Simulation summary

| Formula | Functional | Shortest bond from adsorbate O to surface Ru [Å] | Shortest bond from adsorbate C to surface Ru [Å] | Shortest bond from adsorbate Si to surface Ru [Å] | Shortest bond from adsorbate H to surface Ru [Å] | Longest C-C bond length within the adsorbate [Å] | Longest C-O bond length within the adsorbate [Å] |
|---|---|---|---|---|---|---|---|
| SiH2OC(CH3)(CHC(CH3)(O)) adsorbed on the Ru(0001) surface | rev-vdW-DF2 | 2.05 | 2.21 | 2.38 | 1.70 | 1.52 | 1.48 |